Calculated properties

PBE run on GaAl4P5 (R3m), (11-20) surface, 7.8 Å film finished: ionization potential (IP) = 5.69 eV
PBE0@PBE run on cubic GaN, (110) surface, slab thickness = 9.6 Å finished: ionization potential (IP) = 7.03 eV [measured: GaN (P63mc): ionisation energy = 7.5 eV (p-type; sum of electron affinity and band gap)]
HSE06 run on LuN (Fm-3m, no. 225), (001) surface, slab thickness = 14.1 Å finished: ionization potential (IP) = 3.81 eV
r²SCAN run on MgTe (P63mc, no. 186), (10-10) surface, slab thickness = 12.0 Å finished: ionization potential (IP) = 5.84 eV